First-principles data

Formula  Space group  Case  Functional  Remark  E − E(P31m ordering) [meV atom⁻¹]
Cu3AlGa2Te6  Cm  Cm order with 40% unlike pairs  DFT (LDA)  doubtful: it includes the strain energy of another functional's geometry  -13.77